Within rev-vdW-DF2//r2SCAN+rVV10, aniline adsorbed on GaN(0001), with three F for every four top Ga atoms (coverage 0.95 per nm², intact) (remark: not checked against measurements; the slab has an unscreened polarization field; a bond of the surface opens) is found to have an adsorption energy E_ads (negative = exothermic) of -2.78 eV.
atomic Cl adsorbed on Si-terminated Mo3Si(110) precovered with 14.8 N per nm² (1.35 nm² cell) was studied in rev-vdW-DF2 (remark: this method missed its lab check on clean surfaces; the surface itself rearranges; the layer rearranges into a lower form than its reference; the layer has a lower arrangement that the search missed; may include a further rebuilding of the surface), where its E_ads (negative if bound) equals -3.99 eV.
SiH₂I₂ on Si-terminated tetragonal WSi₂(112) with 14.5 preadsorbed F atoms per nm² (1.24 nm² cell) was studied in optB88-vdW//rev-vdW-DF2 (remark: the same calculation in rev-vdW-DF2 missed its lab check on clean surfaces; the surface itself rearranges; the layer rearranges into a lower form than its reference; may include a further rebuilding of the surface), where its E_ads (negative if bound) equals -0.68 eV and its weakening of adsorption relative to the clean surface (positive if weaker) equals 0.02 eV.
octafluorocyclobutane adsorbed on fluorinated monoclinic ZrO2(-111), with 18.0 F per nm² (coverage 0.75 per nm², intact) was studied in rev-vdW-DF2//r2SCAN+rVV10 (remark: not checked against measurements; the surface is metastable, as it has a lower form), where its adsorption energy E_ads (negative = exothermic) equals -0.30 eV.
Within vdW-DF2, N₂H₄ on unpassivated, bare Cu(100) (coverage 0.99 per nm², intact) (remark: the same calculation in r2SCAN+rVV10 missed its lab check) is found to have an adsorption energy E_ads (negative = exothermic) of -0.69 eV.
Within r2SCAN+rVV10//rev-vdW-DF2, SiCl4 adsorbed on Si-terminated PtSi(011) (axes b < a < c) precovered with 3.8 CH3 per nm² (1.58 nm² cell) (remark: the same calculation in rev-vdW-DF2 missed its lab check on clean surfaces) is found to have an E_ads (negative if bound) of -0.48 eV and a weakening of adsorption relative to the clean surface (positive if weaker) of -0.04 eV.
CH2CHNH2 adsorbed on Al-terminated Ni2Al3(10-11) was studied in rev-vdW-DF2 (remark: this method missed its lab check), where its E_ads (negative if bound) equals -2.29 eV and its E_form (ref. CH₄(g), NH₃(g), H₂(g)) equals 0.50 eV.
Within HSE06-D3//r2SCAN+rVV10, acetylacetone (enol) adsorbed on Ge(111), with one Cl on each top Ge atom (coverage 0.80 per nm², intact) (remark: not checked against measurements) is found to have an adsorption energy E_ads (negative = exothermic) of -0.41 eV.
SiH4 adsorbed on Si-terminated CoSi2(111) precovered with 2.7 Me-amd per nm² (1.49 nm² cell, Me-amd: N,N'-dimethylacetamidinate) was studied in rev-vdW-DF2 (remark: this method missed its lab check on clean surfaces; the layer rearranges into a lower form than its reference; the layer has a lower arrangement that the search missed), where its E_ads (negative if bound) equals -0.42 eV.
N₂ adsorbed on the Rh(111) surface with 1.9 preadsorbed EtCp ligands per nm² (1.57 nm² cell) was studied in RPBE//rev-vdW-DF2 (remark: the same calculation in rev-vdW-DF2 missed its lab check on clean surfaces), where its E_ads (negative if bound) equals -0.04 eV.
CH₂CO on Ir(100) was studied in rev-vdW-DF2 (remark: this method missed its lab check), where its E_ads (negative if bound) equals -2.39 eV and its E_form (ref. CH₄(g), H₂O(g), H₂(g)) equals 1.47 eV.
Within r2SCAN+rVV10//rev-vdW-DF2, NH₃ adsorbed on Ru(0001) with a precoverage of 9.8 CO nm⁻² (1.02 nm² cell) (remark: the same calculation in rev-vdW-DF2 missed its lab check on clean surfaces) is found to have an E_ads (negative if bound) of -1.84 eV and a weakening of adsorption relative to the clean surface (positive if weaker) of -0.54 eV.
Hacac adsorbed on Al/Cu-terminated θ-CuAl2(101) (Hacac: acetylacetone (enol)) was studied in RPBE//rev-vdW-DF2 (remark: the same calculation in rev-vdW-DF2 missed its lab check), where its E_ads (negative if bound) equals 0.23 eV and its E_form (ref. CH₄(g), H₂O(g), H₂(g)) equals 6.35 eV.
Within ωB97M-V//r2SCAN+rVV10, BCl₃/GaP(110), clean surface (coverage 0.80 per nm², intact) (remark: the same calculation in r2SCAN+rVV10 missed its lab check) is found to have an adsorption energy E_ads (negative = exothermic) of -1.46 eV.
CH₃CH₂I on Cl-precovered Mo(110) (8.9 Cl/nm²) (1.12 nm² cell) was studied in optB88-vdW//rev-vdW-DF2 (remark: the same calculation in rev-vdW-DF2 missed its lab check on clean surfaces), where its E_ads (negative if bound) equals -0.43 eV.
W(NtBu)2(NMe2)2 adsorbed on fluorinated rutile TiO2(110), with 5.2 terminal F and 5.2 bridging F per nm² (coverage 0.65 per nm², intact) was studied in rev-vdW-DF2//r2SCAN+rVV10 (remark: not checked against measurements; its spin isn't that in which it was relaxed; the gap nearly closes, so it's sensitive to the cell and method; depends on the slab's thickness; the surface is metastable, as it has a lower form), where its adsorption energy E_ads (negative = exothermic) equals -1.14 eV.
Within optB88-vdW//rev-vdW-DF2, ScCp2Cl adsorbed on Al/Sc-terminated Al3Sc(111) precovered with 6.9 CH3 per nm² (2.03 nm² cell) (remark: the same calculation in rev-vdW-DF2 missed its lab check on clean surfaces) is found to have an E_ads (negative if bound) of -1.00 eV.
TaCl₅ on clean monoclinic HfO₂(001) (coverage 0.95 per nm², intact) was studied in r2SCAN+rVV10 (remark: not checked against measurements; the surface is metastable, as it has a lower form; at best metastable, as a reacted form is lower in r2SCAN+rVV10), where its adsorption energy E_ads (negative = exothermic) equals -3.53 eV.
the Si-terminated HfSi(210) slab with HfI₄ adsorbed (bulk axes b < c < a) was studied in optB88-vdW//rev-vdW-DF2 (remark: the same calculation in rev-vdW-DF2 missed its lab check), where its E_ads (negative if bound) equals -3.40 eV and its E_form (ref. Hf(s), HI(g), H₂(g)) equals -8.63 eV.
AlH(CH₃)₂ on the Al/Ni-terminated (110) surface of NiAl at an initial CH₃ coverage of 5.3 nm⁻² (0.94 nm² cell) was studied in r2SCAN+rVV10//rev-vdW-DF2 (remark: the same calculation in rev-vdW-DF2 missed its lab check on clean surfaces), where its E_ads (negative if bound) equals -2.27 eV and its weakening of adsorption relative to the clean surface (positive if weaker) equals -0.18 eV.
Within RPBE//rev-vdW-DF2, atomic Cl adsorbed on Ni/Si-terminated NiSi(111) precovered with 1.9 Me-amd per nm² (1.54 nm² cell, Me-amd: N,N'-dimethylacetamidinate) (remark: the same calculation in rev-vdW-DF2 missed its lab check on clean surfaces; the layer rearranges into a higher form than its reference, and a lower one may exist; the search may have missed a lower arrangement of the layer) is found to have an E_ads (negative if bound) of -3.81 eV.
acetic acid adsorbed on fluorinated α-Al2O3(0001), with 5.1 terminal F and 5.1 bridging F per nm² (coverage 0.73 per nm², intact) was studied in r2SCAN+rVV10 (remark: not checked against measurements; a bond of the surface opens), where its adsorption energy E_ads (negative = exothermic) equals -1.93 eV.
MoO₂Cl₂ on Si-terminated tetragonal MoSi₂(112) with 4.8 preadsorbed Cl atoms per nm² (1.24 nm² cell) was studied in RPBE//rev-vdW-DF2 (remark: the same calculation in rev-vdW-DF2 missed its lab check on clean surfaces; the surface itself rearranges; the layer rearranges into a higher form than its reference, and a lower one may exist), where its E_ads (negative if bound) equals 0.27 eV.
Within r2SCAN+rVV10, acetic acid adsorbed on bare diamond(100), with symmetric dimers (2×1) (coverage 0.99 per nm², intact) (remark: this method missed its lab check; a lower magnetic state wasn't used; at best metastable, as a reacted form is lower in r2SCAN+rVV10) is found to have an adsorption energy E_ads (negative = exothermic) of -2.03 eV.